1. HfSiO4 [I41/amd], Pd migration by the interstitial mechanism, path: the lowest for long-range travel along one line, charge +2: PBEsol (remark: not checked against measurements) diffusion energy barrier 0.84 eV, migration volume (positive if pressure raises the barrier) 0.1 Å³, rate of change of the diffusion barrier with equibiaxial tensile strain in the (001) plane -31 meV/%, strain coefficient of the migration energy under uniaxial tension along [100] -15 meV/%
2. transition state of the gas-phase reaction Hf(MeCp)2(CH3)2 + SiF(OH)(OSiH3)2 → Hf(OSiF(OSiH3)2)(MeCp)(CH3)2 + MeCpH, singlet path; second reactant: a molecular model of a silanol beside a fluoride; surface modeled: silica; MeCpH: 1-methylcyclopentadiene: ωB97X-D3(BJ) imaginary frequency ν‡ (absolute value) 1226 cm-1, Hirshfeld charge of the first reactant fragment 0.10 e
3. gas-phase dissociative ionization e⁻ + RhH(chd) → Rh(chd) + H⁺ + 2 e⁻, chd: 1,3-cyclohexadiene: CCSD(T)//ωB97X-D3(BJ) (remark: not checked against measurements; some of this molecule's thresholds have a large triples correction) 0 K thermochemical threshold energy 16.70 eV
4. zinc blende AlAs, nickel replacing aluminum, neutral, 3 unpaired electrons: r2SCAN off-centre shift of nickel relative to the lattice site 0.01 Å
5. otherwise clean InAs(111)B-2×2, reaction H* → H(g) (desorption of a radical) at a surface As adatom, a neighbouring As bears nothing, 1.92 nm² cell: HSE06-D3(BJ)//r2SCAN+rVV10 (remark: not checked against measurements; includes a rearrangement of the surface; the surface rearranged as it relaxed) desorption reaction energy 1.27 eV
6. near-interface hydrogen interstitial in SiO2/4H-SiC(1-100), 5.6 Å into the 4H-SiC from interface 2, bonded to 1 C at charge +1, bonded to 4 Si at charge -1: r2SCAN (remark: one site in one model; a metastable level in HSE06; the same calculation in HSE06 missed its lab check) defect level (+1/0) above EV of 4H-SiC 1.92 eV, defect level (0/-1) above EV of 4H-SiC 0.77 eV
7. originally bare monoclinic HfO2(-111) on which O has been replaced by 2 F at 0.8 per nm², recoil ejection of HfF2 from the surface, kick along the outward normal to the group HfF2 as a whole with ligands that it shared with its neighbours, which has 5 Hf-O and 3 F-Hf bonds to the surface and whose Hf lies 1.23 Å below the highest atom, 1.31 nm² cell at 0 K: r2SCAN molecular dynamics (remark: not checked against measurements; may be off, as the trajectory didn't conserve energy well; a weaker kick sends it skimming sideways, and might free it in the end; the threshold for a recoil of one of its atoms alone could be quite different) threshold recoil energy at which the Hf leaves as HfF2O 20.2 eV
8. O_i near the a-Al2O3/a-In3GaZn2O8 interface, 1.5 Å into the amorphous Al2O3 from interface 2, bonded to 2 O at charge +2, bonded to 2 Al + 1 Ga at charge -2: TASK (remark: one site in one model; the glass itself may hold the carrier; its depth differs with its charge; the same calculation in HSE06 missed its lab check) defect level (+1/0) above EV of a-In3GaZn2O8 0.00 eV
9. rutile TiO2 [P42/mnm], Ta on Ti's site, charge 0, spin 1/2, about C2v symmetry, nucleus: Ta with 6 O at 1.96 to 1.99 Å, part of the defect, 8.86 Å from the atom with the most spin: HSE06 (remark: transition-metal guests' couplings missed their lab check; the defect's images may have set the spin's place; the PAW potential made test molecules' isotropic parts too large; the isotropic part lacks core polarization; in a test radical the isotropic part was over 25% off the all-electron value) tantalum-181 hyperfine A-tensor principal value closest to zero 1.84 MHz, ¹⁸¹Ta principal hyperfine constant of second-largest magnitude 1.84 MHz, ¹⁸¹Ta A-tensor principal component with the largest absolute value 1.90 MHz
10. hydroxylated α-Al2O3(0001), with 15.3 bridging OH per nm², band of the bend of OH bonded to two Al (mixed with the bend of OH bonded to two Al and Ti; the 3rd highest in wavenumber of 3 such; 2 modes per cell) at the reacting site after the step O-SiMe3* + TiCl4 → O-TiCl3* + SiMe3Cl (earlier: SiMe3(NMe2) binds at O-H and loses NMe2 as HNMe2), 1.4 nm² cell: r2SCAN+rVV10 (remark: the product may have lower forms; less sure, as it couples to atoms that were held) participation of the named motion in the band 65 %
11. wurtzite Al0.67Sc0.33N(0001) thin-film capacitor with its top and bottom Pt(111) electrodes shorted together, 8 cation planes thick, ordered alloy with zigzag chains of the rarer cation, fcc Pt strained to fit the film, abrupt single-domain model, polarized from bottom to top, with one added N atom in the layer of cation plane 6 from the bottom, one per 55 Å², neutral cell: PBEsol with a finer k-mesh on r2SCAN+rVV10 geometries (remark: not checked against measurements) formation energy of the inserted nitrogen atom relative to N2 at 0 K, uncorrected 2.77 eV
12. diamond cubic Si, defect pair of a substitutional gallium dopant and manganese at an interstitial site, charge 0, spin 2, about Cs symmetry, nucleus: Mn with 9 Si at 2.45 to 2.80 Å and 1 Ga at 2.49 Å, part of the defect and with the most spin: DD-PBE0 on HSE06 geometries (remark: not checked against measurements) ⁵⁵Mn quadrupole coupling constant CQ -31.6 MHz